r²SCAN run on PdIn2(010) surface in Fddd, film 9.8 angstroms in thickness finished: average nearest-neighbour interatomic distance = 2.709 angstrom, geometric slab thickness excluding atomic radii = 9.161 angstrom, minimum nearest-neighbour distance = 2.626 angstrom
r²SCAN run on BaMgPdAl(11-20) surface in R3m, film 11.2 angstroms in thickness finished: average nearest-neighbour interatomic distance = 2.787 angstrom, geometric slab thickness excluding atomic radii = 9.730 angstrom, minimum nearest-neighbour distance = 2.483 angstrom
GGA-PBEsol run on Cu2SiTe3(010) surface in Cc, film 6.2 angstroms in thickness finished: average nearest-neighbour interatomic distance = 2.472 angstrom, geometric slab thickness excluding atomic radii = 4.857 angstrom, minimum nearest-neighbour distance = 2.346 angstrom
GGA-PBEsol run on tetragonal CrB(100) surface, film 7.2 angstroms in thickness finished: average nearest-neighbour interatomic distance = 1.931 angstrom, geometric slab thickness excluding atomic radii = 5.771 angstrom, minimum nearest-neighbour distance = 1.720 angstrom
HSE run on Cd3HgTe4(11-20) surface in P3m1, film 9.2 angstroms in thickness finished: average nearest-neighbour interatomic distance = 2.781 angstrom, geometric slab thickness excluding atomic radii = 7.366 angstrom, minimum nearest-neighbour distance = 2.751 angstrom
r²SCAN run on Ag2In3 in P4/mbm, (100) surface, 11.2 Å film finished: average nearest-neighbour interatomic distance = 2.810 angstrom, geometric slab thickness excluding atomic radii = 9.359 angstrom, minimum nearest-neighbour distance = 2.636 angstrom
GGA-PBEsol run on VCrFe2(110) surface in F-43m, film 8.0 angstroms in thickness finished: average nearest-neighbour interatomic distance = 2.364 angstrom, geometric slab thickness excluding atomic radii = 5.984 angstrom, minimum nearest-neighbour distance = 2.319 angstrom
GGA-PBEsol run on Pt4NiCu5(100) surface in C2/m, film 13.0 angstroms in thickness finished: average nearest-neighbour interatomic distance = 2.533 angstrom, geometric slab thickness excluding atomic radii = 11.47 angstrom, minimum nearest-neighbour distance = 2.493 angstrom
GGA-PBEsol run on Hf3Ru2Pd, film with its surfaces parallel to the (101) planes, around 12 Å thick, {310} surface in the parent cubic setting, substitutional Co on the outermost Ru sites finished: average nearest-neighbour interatomic distance = 2.673 angstrom, distance between the outermost atomic planes = 10.67 angstrom, minimum distance d_min from a substitution site to any atom in the rest of the slab = 2.479 angstrom
GGA-PBEsol run on MgIn2As2, (10-10) film, about 10 Å thick (on the ordered crystal's own axes), with Tl for the outermost In finished: average nearest-neighbour interatomic distance = 2.700 angstrom, distance between the outermost atomic planes = 10.91 angstrom, minimum distance d_min from a substitution site to any atom in the rest of the slab = 2.860 angstrom
r²SCAN run on CuInTe2(100) surface in Pmn2_1, film 4.4 angstroms in thickness finished: average nearest-neighbour interatomic distance = 2.568 angstrom, geometric slab thickness excluding atomic radii = 2.759 angstrom, minimum nearest-neighbour distance = 2.510 angstrom
r²SCAN run on AuAl(110) surface in P4/nmm, film 10.0 angstroms in thickness finished: average nearest-neighbour interatomic distance = 2.594 angstrom, geometric slab thickness excluding atomic radii = 7.756 angstrom, minimum nearest-neighbour distance = 2.572 angstrom
HSE run on K2CaSn2S4(100) surface in C2/m, film 19.5 angstroms in thickness finished: average nearest-neighbour interatomic distance = 2.703 angstrom, geometric slab thickness excluding atomic radii = 18.76 angstrom, minimum nearest-neighbour distance = 2.473 angstrom
r²SCAN run on rutile-type RuO2(100) surface, film 4.5 angstroms in thickness finished: average nearest-neighbour interatomic distance = 1.892 angstrom, geometric slab thickness excluding atomic radii = 3.947 angstrom, minimum nearest-neighbour distance = 1.892 angstrom
r²SCAN run on Heusler ScPd2Sn(110) surface, film 6.9 angstroms in thickness finished: average nearest-neighbour interatomic distance = 2.754 angstrom, geometric slab thickness excluding atomic radii = 4.712 angstrom, minimum nearest-neighbour distance = 2.698 angstrom
GGA-PBEsol run on BaZrN2, (100) film, about 10 Å thick, with Sr for the outermost Ba finished: average nearest-neighbour interatomic distance = 2.178 angstrom, distance between the outermost atomic planes = 8.234 angstrom, minimum distance d_min from a substitution site to any atom in the rest of the slab = 2.446 angstrom
HSE run on Sr2FeNbO6(010) surface in P2_1/c, film 5.6 angstroms in thickness (remark: not the ground state) finished: average nearest-neighbour interatomic distance = 1.978 angstrom, geometric slab thickness excluding atomic radii = 4.738 angstrom, minimum nearest-neighbour distance = 1.800 angstrom
r²SCAN run on half-Heusler YbPtSb(110) surface, film 9.2 angstroms in thickness finished: average nearest-neighbour interatomic distance = 2.732 angstrom, geometric slab thickness excluding atomic radii = 7.181 angstrom, minimum nearest-neighbour distance = 2.676 angstrom
r²SCAN run on Ru2Ni(001) surface in Cmcm, film 6.3 angstroms in thickness finished: average nearest-neighbour interatomic distance = 2.531 angstrom, geometric slab thickness excluding atomic radii = 4.151 angstrom, minimum nearest-neighbour distance = 2.530 angstrom
HSE run on Ba2PdSe(11-20) surface in R-3m, film 9.1 angstroms in thickness finished: average nearest-neighbour interatomic distance = 3.114 angstrom, geometric slab thickness excluding atomic radii = 6.837 angstrom, minimum nearest-neighbour distance = 3.084 angstrom
r²SCAN run on La2Ni2GeSi(11-20) surface in P-6m2, film 8.1 angstroms in thickness finished: average nearest-neighbour interatomic distance = 2.531 angstrom, geometric slab thickness excluding atomic radii = 6.403 angstrom, minimum nearest-neighbour distance = 2.260 angstrom
r²SCAN run on Sc3PdO(100) surface in I4/mcm, film 12.1 angstroms in thickness finished: average nearest-neighbour interatomic distance = 2.296 angstrom, geometric slab thickness excluding atomic radii = 11.22 angstrom, minimum nearest-neighbour distance = 2.155 angstrom
HSE06+D3 run on Bi2STeI2 in Pm, sheet, 1 layer finished: average nearest-neighbour interatomic distance = 2.925 angstrom, distance between the outermost atomic planes = 3.913 angstrom, lattice parameter a = 4.259 angstrom, cell parameter along the b axis = 7.508 angstrom
r²SCAN run on Zr3B4 in Immm, (010) surface, 8.8 Å film finished: average nearest-neighbour interatomic distance = 2.110 angstrom, geometric slab thickness excluding atomic radii = 7.082 angstrom, minimum nearest-neighbour distance = 1.820 angstrom